First-principles data

According to MACE-MPA-0 (machine-learned potential), YZrZn6 in P-6m2 (remark: without LO-TO splitting) has a highest optical phonon frequency at Γ of 186 1/cm.

At the DFT-HSE06 level, Ag2CuAsO4 in P1 shows a calculated direct band gap of 1.562 eV and a directionally averaged hole effective mass (harmonic mean) of 2.672 m_e.

At the mBEEF level, VZrHfN₃ in P3m1 (remark: not the ground state; doubtful) shows an electronic DOS in a window of about ±0.2 eV centered on the Fermi energy of 0.494 states/eV per atom.

At the DFT-HSE06 level, AlZn₂NaS₄ in I4̄2m shows an atomic volume of 21.3 Å3/atom.